Within DFT-LDA, a (110)-oriented AlCuAgTi surface [P4mm] (d_slab = 4.0 Å) is found to have a density of states N(E) averaged over approximately E_F ± 0.2 eV of 1.125 states/eV per atom.